Calculated properties

compound	space group	case	functional	result
AlCs3F6	Fm-3m	O substituting for F, 1 out of 24	GGA-PBE	lattice parameter along the a axis 9.438 Å; mean nearest-neighbor distance dNN of the dopant site 1.883 Å; relative change in volume per atom 0.485 %
Tl3AsS3	R3m	Si substituting for As, 1 out of 4	GGA-PBEsol	lattice parameter along the a axis 9.513 Å; lattice parameter c 6.838 Å; average bond length at the dopant site (3 nearest neighbors) 2.053 Å; relative change in volume per atom -0.185 %